Calculated properties

According to r2SCAN molecular dynamics, the recoil ejection of Br from the surface of aminated monoclinic HfO2(001), with 3.8 bridging NH2 and 3.8 bridging OH per nm², then modified (NH2 replaced by Br: 0.9 per nm²) (T = 0 K, cell area A = 1.06 nm², E_recoil = 5.912 eV, outward and ⊥ surface, Br bound to 1 surface Hf, height −0.19 Å relative to the topmost atom, single trajectory) has a potential energy gained by the system at time 14.8 fs of 0.43 eV, a potential energy gained by the system at time 28.3 fs of 0.96 eV, a potential energy gained by the system at time 43.3 fs of 1.45 eV, a potential energy gained by the system at time 58.3 fs of 1.87 eV, a potential energy gained by the system at time 76.3 fs of 2.31 eV and a potential energy gained by the system at time 92.8 fs of 2.63 eV.
At the r2SCAN+rVV10 on rev-vdW-DF2 geometries level, an ordered monolayer of the aminosilane C14H16F17NSi (O-H* + R-SiMe2(NMe2) → O-SiMe2R* + HNMe2, R = 1H,1H,2H,2H-perfluorodecyl) on hydroxylated alpha-phase Al2O3 (1-102) carrying terminal OH at 4.1 nm⁻² and bridging OH at 4.1 nm⁻² (Γ = 2.05 molecules nm⁻², 1/cell) (remark: not checked against measurements) shows a ΔE_rxn per molecule (vs uncoated surface + gas, negative if favourable) of -1.78 eV.
At the r2SCAN ΔSCF on r2SCAN+rVV10 geometries level, a C atom (in C6H20HfN3O3Sn; bonded to 3 H and N; C-N 1.47 Å; one of 2 alike) of the adsorbed product of the step Sn-O-H* + Hf(NMe2)4 → Sn-O-Hf(NMe2)3* + HNMe2 (earlier: SnCl4 binds at O-H and loses Cl as HCl, then H2O replaces the grafted group's Cl with OH, releasing HCl (three times)) on (101) face of alpha-cristobalite SiO2 carrying 4.9 hydroxyls per square nanometre as single silanols (coverage = 0.61/nm2) (remark: not checked against measurements; the product may have lower forms) shows a C 1s CLS referenced to C bonded to 3 H and N in free Hf(NMe2)4, average of 8 like atoms of 0.71 eV, an initial-state part of the C 1s shift relative to C bonded to 3 H and N in gaseous Hf(NMe2)4, a mean over 8 such atoms of 1.29 eV and a final-state part of the C 1s binding-energy shift vs. the mean of 8 C atoms bonded to 3 H and N in gas-phase Hf(NMe2)4 of -0.58 eV.
According to ωB97M-V//r2SCAN+rVV10, ZrCl4/a-Si3N4 (4.3 F nm⁻², 4.3 NH nm⁻²) (not dissociated, surface concentration 0.86E14 cm-2) (remark: not checked against measurements; one small patch, and a learned potential made the glass; the surface is metastable, as it has a lower form) has an E_ads (negative for stable adsorption) of -1.07 eV.
At the HSE06 on r2SCAN geometries level, Ca on Al's site at the threading edge (a-type) dislocation in aluminum nitride in P63mc, hexagonal (Burgers vector 1/3⟨11-20⟩, line along [0001], glide plane (1-100), core structure: 4 ring, one defect per 10.0 Å of line) (remark: not checked against measurements) shows an equilibrium charge state q at the dislocation core for EF = E_VBM + Eg/2 of -1 e, a thermodynamically stable defect charge state in bulk, midgap Fermi level of -1 e, a core-site defect level (+1/0) above bulk Ev of 0.55 eV, a core-site defect level (0/-1) above bulk Ev of 1.01 eV, a (+1/0) transition level above the bulk valence band maximum for the defect in bulk material of 0.37 eV and a (0/-1) transition level above the bulk valence band maximum for the defect in bulk material of 0.99 eV.
At the optB88-vdW//rev-vdW-DF2 level, COOH adsorbed on Rh(211) precovered with 2.8 CH2CHCH2 per nm² (1.07 nm² cell) (remark: the same calculation in rev-vdW-DF2 missed its lab check on clean surfaces) shows a ΔEf (vs. H2O(g), CH4(g), H2(g)) of 1.05 eV and an adsorption energy penalty vs. the clean surface (positive = weaker binding) of 0.16 eV.
At the PBEsol level, a single Pd adatom on Mo(211) (remark: the same calculation in r2SCAN+rVV10 missed its lab check on metal adatoms) shows an adatom binding energy relative to the free atom (negative = bound) of -5.177 eV.
According to r²SCAN, polar Pca2₁ ZrO2 with cation-site fractions of 12.5% Sc and 6.25% W (at zero stress, one Zr26Sc4W2O64 SQS realization, spatially uniform switching, roles of polar and spacer layers exchanged) (remark: not checked against measurements) has an end-point energy difference of the switching path (final minus initial) at fixed dopant arrangement of -5.3 meV per formula unit and a Ps along c (ΔP/2) of 46.1 μC cm⁻².
At the r2SCAN+rVV10 on rescaled PBEsol geometries level, the open step along [11-2] on the (111) surface of platinum in Fm-3m, cubic (no reconstruction, monolayer-high, from the (243) vicinal surface with 8.3 Å wide terraces) (remark: such dipoles came out smaller than the few measured ones) shows a step dipole moment per repeat unit (positive when it reduces the work function) of 0.266 D.
According to RPBE//r2SCAN+rVV10, initially clean HfN(100) after adsorption of 29.4 F atoms per nm² (periodic surface cell, 0.81 nm² in area) (remark: a rebuilt layer, which a real surface needn't reach; the slab may be too thin) has an E_vac − EF of 6.62 eV and a work function shift with respect to the unmodified surface of 4.41 eV.
According to PBEsol ΔSCF on r2SCAN geometries, the (As_Si–Ga_Si) defect complex in 4H-silicon carbide in P63mc, hexagonal (4H polytype, charge 0, on the Si site with 4 C at 1.88 to 1.89 Å and the Si site with 4 C at 1.89 to 1.90 Å, atom: C with 2 Si at 1.86 Å, 1 As at 1.89 Å and 1 Ga at 2.01 Å, 1.9 Å from the defect) (remark: such values missed their lab check) has a C 1s BE shift referenced to the same crystallographic site in the pristine host of 0.21 eV and a C 1s core-level shift with respect to the site-averaged pristine bulk value of 0.24 eV.
According to HSE06 on r2SCAN geometries, a Ga atom (bonded to 4 O; 3.27 Å from the defect) at interstitial H (charge -1; as a hydroxyl; nearest metals In at 2.6 Å, In at 2.6 Å, Ga at 2.7 Å, Ga at 2.8 Å and Ga at 3.0 Å) in a-InGaZnO (In:Ga:Zn = 1:2:1) (remark: such values missed their lab check; a learned potential made the glass; metals trap two of the electrons, and in HSE06 such forms are almost never as stable as charge +1; includes a lasting rearrangement of the glass; the sign means little, as η is near 1) has a gallium-71 quadrupolar coupling C_Q of 18.7 MHz.
According to LAK on r2SCAN geometries, an O atom (bonded to 2 Ga and 1 Zn; 3.51 Å from the defect) at interstitial H (charge +1; as a hydroxyl; nearest metals Zn at 2.4 Å, Ga at 2.5 Å, Ga at 2.8 Å, Ga at 2.8 Å and Ga at 2.9 Å) in a-GaZnO (Ga:Zn = 2:1) (remark: such values missed their lab check; a learned potential made the glass; includes a lasting rearrangement of the glass) has an oxygen-17 quadrupolar coupling C_Q of 2.03 MHz.
According to TASK, an O vacancy with added N near the interface of amorphous HfO2 on amorphous InGa3Zn2O8 (1.4 Å into the amorphous InGa3Zn2O8 from interface 1) (remark: one site in one model; a metastable level in HSE06; the glass itself may hold the carrier; includes a wider rearrangement of the stack; the same calculation in HSE06 missed its lab check) has an ε(+1/0) − E_VBM, a-InGa3Zn2O8 of 2.18 eV.
According to PBEsol, the band of the antisymmetric Pt-C stretch of CH3 bonded to Pt (2 modes per cell) at the reacting site after the step Pt(MeCp)Me3 → C9H15Pt* + H* (Pt(MeCp)Me3 dissociates at a C-H bond of the ring's methyl) on bare Ru(0001) (1.0 nm² cell) (remark: not checked against measurements; the product may have lower forms) has an infrared band strength per cell for out-of-plane polarisation of 15 km/mol.
At the rev-vdW-DF2 level, an ordered monolayer of the phosphonic acid C7H9O3P (R-PO(OH)2 → RPO3H* + ½ H2, R = benzyl) on bare Ni(111) (4.81 molecules per nm², 2 per cell) (remark: not checked against measurements; uncertain by about 0.2 μB) shows a change in slab spin moment due to the molecular overlayer (ferromagnetic state) of 0.2 μB per molecule.
At the r2SCAN-D4/SMD//B3LYP-D4 with no outer waters and a literature proton hydration energy level, the aqueous speciation reaction [B(C2H3O2)(OH)2] + H2O = [B(C2H3O2)(OH)3]^- + H^+ (ligand, in any protonation state: acetate) (remark: the same calculation in ωB97M-V/SMD missed its lab check; the method's mean absolute error on like measurements is 4.0 log units) shows a −log Ka at 25 °C of 5.6.
According to r2SCAN+rVV10, the band of the Si-C stretch of CH3 bonded to Si (one mode per cell) at the reacting site after the step SiH3CH3(g) → SiH2CH3* + H* (at the two atoms of one dimer (bare Si and bare Ge)) on (2×1) reconstruction of clean Si(001) (computational cell 2.4 nm² in area) (remark: the product may have lower forms) has a band position (harmonic approximation) of 709 1/cm and a ν̃_harm with H replaced by ²H of 631 1/cm.
According to transition-state theory on PBEsol with r2SCAN+rVV10's prefactor, a Hf adatom on Ir(111) (remark: the same calculation in r2SCAN+rVV10 missed its lab check on barriers) has a rate constant k_hop(25 °C) per path, easiest direction of 44000 s⁻¹, a rate constant k_hop(100 °C) per path, easiest direction of 1.5e+06 s⁻¹, a rate constant k_hop(250 °C) per path, easiest direction of 8.8e+07 s⁻¹ and a rate constant k_hop(400 °C) per path, easiest direction of 8.3e+08 s⁻¹.
According to HISS + transition-state theory with a kT/h prefactor, V_N near the interface of coherently strained Al0.5Ga0.5N on GaN(0001) (1.0 Å into the Al0.5Ga0.5N from interface 1, the Ga face, (0001), of GaN against Al0.5Ga0.5N, total charge +2, reaction: H in the N vacancy → the vacancy + H on a nearby anion) (remark: one path at one site in one model; the products have a lower arrangement; not checked against measurements) has a base-10 logarithm of the reverse rate constant (s⁻¹) including zero-point energy at 125 °C of 2.7 and a base-10 logarithm of the reverse rate constant (s⁻¹) including zero-point energy at 400 °C of 7.1.
At the RPBE//rev-vdW-DF2 level, the reaction Ti(CH3CH(CH3)O)* → Ti(CH3CH(CH2)O)* + H* on Si/Ti-terminated C54-TiSi2(131) (axes a < b < c) (remark: the barrier may be too low, as DFT didn't follow the whole path) shows an activation energy (Ea) relative to the adsorbed reactant state of 0.68 eV.
According to HSE06, a Si_Hf center in ordered Hf0.5Zr0.5O2 in Pc, monoclinic (total magnetic moment 0 μB for q = 0 and 1 μB for q = -1, metastable configuration at q = -1) (remark: it has rearranged away from the named sites; the host also self-traps holes; such energies were too low in their lab check) has a vertical PL energy, valence band hole captured by the defect at q = -1 of 4.19 eV.
According to HSE06, C on O's site next to Sc on Zr's site in monoclinic ZrO2 in P21/c (charge +1, spin 1, on the O site with 3 Zr at a mean 2.09 Å, about C1 symmetry, nucleus: O with 3 Zr at 2.04 to 2.13 Å, 2.74 Å from the atom with the most spin) has a l = 1 component of the spin population in the atom's PAW sphere of 0.031 electrons.
According to r²SCAN, BAs (F-43m) with Be on 3.12% of the B sites (1.1×10²¹ cm⁻³) (periodic array of neutral dopants, at the undoped r2SCAN lattice, no spin-orbit coupling) (remark: not checked against measurements) has a Fermi level depth below the valence band maximum (undoped host, rigid-band approximation, same hole concentration) of 0.391 eV and a N(EF) of the undoped host with rigid bands at the same hole concentration of 4.7e+21 per eV per cm³.